Calculated properties

Formula & Space group & System & Method & Remark & Result & expt. \\
\hline
ZnRe2O8 & P-3m1 & sheet, 1 layer & rev-vdW-DF2 & - & enthalpy of formation -1.58 eV/atom & - \\
MgScCo$_{4}$B$_{4}$ & #123 & neutral B vacancy ($\mathrm{V_{B}}$) (site 1 of 2), 40-atom cell, from the pure elements & DFT (PBEsol) & - & energy of formation 2.15 eV & - \\
Cu3GaAl2Se6 & C2 & Sn substituting for Al (site 1 of 3), 1 in 8 & vdW-DF-C09 & doubtful & net spin magnetisation per cell 0.301 Bohr magnetons; max. atomic spin moment m$_{s}$ 0.051 Bohr magnetons & - \\
ordered SnS$_{0.5}$Se$_{1.5}$ & #166 & sheet, 1 layer & rev-vdW-DF2 & - & enthalpy of formation -0.30 eV/atom & - \\
ordered InP$_{0.25}$As$_{0.25}$Sb$_{0.5}$(11$\bar{2}$0) surface & #156 & 4.4 Å film & r2SCAN meta-GGA & - & surface energy σ 0.37 J/m^2 & - \\
β-NbPt$_{3}$ & - & Mn substituting for Pt ($\mathrm{Mn_{Pt}}$) (site 1 of 4), 8.33% Mn & rev-vdW-DF2 & - & mean density of states in a window of roughly ±0.4 eV centred on E$_{F}$ 0.576 states/eV per atom; spin polarization near the Fermi level -14.68 %; net spin magnetisation per cell 3.213 Bohr magnetons; max. atomic spin moment m$_{s}$ 3.236 Bohr magnetons & - \\
Pt$_{2}$IrRuLa$_{8}$ & #10 & point defect $\mathrm{Ag_{Pt}}$, 1/8 substitution & HSE06 hybrid DFT & - & mean density of states in a window of roughly ±0.4 eV centred on E$_{F}$ 0.740 states/eV per atom & - \\
Sc5Te8 & C2/m & P substituting for Te (site 2 of 3), 1 in 16 & PET-OMAD-S (machine-learned potential) & - & substitution energy 1.65 eV & - \\
PbCdSnTe3 & Imm2 & (100) surface, 8.8 Å film & DFT (PBEsol) & - & valence band maximum below the vacuum level 4.49 eV & - \\
MnGaAl & #131 & neutral Ga antisite on the Mn site ($\mathrm{Ga_{Mn}}$), 24-atom cell & PBEsol+DMFT & - & max. long-lived d moment (PM state) 1.440 Bohr magnetons; maximum instantaneous local moment of a d shell 2.342 Bohr magnetons & - \\
Ti$_{2}$CoPd & #123 & - & EAM (force field) & without LO-TO splitting & highest optical phonon frequency at Γ 280 cm⁻¹ & - \\
VMoIr6 & P-6m2 & - & r2SCAN meta-GGA & - & mean density of states in a window of roughly ±0.4 eV centred on E$_{F}$ 0.515 states/eV per atom & - \\
HfN (hafnium(III) nitride) & #194 & - & DFT (PBEsol) & - & mean density of states in a window of roughly ±0.4 eV centred on E$_{F}$ 0.163 states/eV per atom & - \\
SiAs2 & - & sheet & HSE06 hybrid DFT & - & valence band maximum below the vacuum level 5.78 eV & - \\
Ac$_{4}$Cu$_{4}$O$_{4}$SeS$_{3}$ & #107 & - & MACE-MPA-0 (machine-learned potential) & - & V/N 19.1 Å³/atom & - \\
Mg$_{3}$V$_{2}$O$_{8}$ (magnesium orthovanadate) & #166 & - & DFT (PBEsol) & - & calculated bandgap energy 3.36 eV & Mg3V2O8 (Cmce): optical gap 3.85 eV (fundamental absorption boundary, optical absorption) \\
tetragonal germanium(IV) oxide & - & Nb substituting for Ge ($\mathrm{Nb_{Ge}}$), 1 in 8 & optB86b-vdW & doubtful: it includes the strain energy of another functional's geometry & substitution energy -2.02 eV & - \\
In$_{5}$N$_{2}$PAs$_{2}$ & #160 & - & DFT (PBEsol) & without LO-TO splitting & highest optical phonon frequency at Γ 506 cm⁻¹ & - \\
Ti2TaSi6 & C222 & (001) surface, 19.6 Å film & r2SCAN+SOC & - & calculated bandgap energy 0.00 eV & - \\
FeCo$_{4}$Ni$_{8}$(100) surface & #12 & 11.7 Å film & r2SCAN meta-GGA & - & WF 4.46 eV & - \\
Ni$_{2}$AlO$_{4}$ & #141 & neutral B interstitial defect ($\mathrm{B_{i}}$), 28-atom cell, from the pure elements & DFT (PBEsol) & - & energy of formation -1.07 eV & - \\
Au$_{5}$Ag$_{4}$(100) surface & #139 & 8.6 Å film & r2SCAN+D4 & doubtful & WF 4.65 eV & - \\
SrCa2ZnN & Pmmm & Ba substituting for Sr, 1 in 6 & r2SCAN meta-GGA & - & unit-cell edge length a 4.855 angstrom; lattice parameter b 4.865 angstrom; lattice parameter c 5.342 angstrom; mean dopant–neighbour distance over the 2 closest atoms 2.780 angstrom; relative change in mean atomic volume 1.225 % & - \\
ordered In$_{0.5}$Ga$_{0.5}$As$_{0.375}$Sb$_{0.625}$ & #1 & Se substituting for As ($\mathrm{Se_{As}}$) (site 2 of 2), 1 in 6 & DFT-LDA & - & calculated E$_{gap}$ (HOMO-LUMO) 0.000 eV & - \\